Simulation summary

With r2SCAN+rVV10, we obtain for the reaction AsH3(g) → AsH2* + H* (dissociative adsorption) at two neighbouring rebonded atoms at a step's foot (bare Si and bare Si) on clean Si(001)-(2×1) with rebonded SB steps (4.73 nm² cell) (remark: the steps were kept buckled, though a level form with spins is lower in some methods) a ΔZPE‡ (transition state minus adsorbed state) of -0.08 eV, a ZPE correction to the apparent activation barrier, measured from the separated reactants of -0.06 eV and a zero-point energy correction to the adsorption energy before reaction of 0.02 eV.
With r2SCAN+rVV10, we obtain for the reaction O-H* + SiPh(OMe)3 → O-SiPh(OMe)2* + MeOH (first ligand exchange) on amorphous SiO2 with 4.1 OH/nm² (1.45 nm² cell) (remark: one patch of a glass that a learned potential made) a ΔZPE‡ (transition state minus adsorbed state) of -0.08 eV, a ZPE correction to the apparent activation barrier, measured from the separated reactants of -0.06 eV, a zero-point energy correction to the adsorption energy before reaction of 0.02 eV and a change in zero-point energy from the separated reactants to the separated products of -0.03 eV.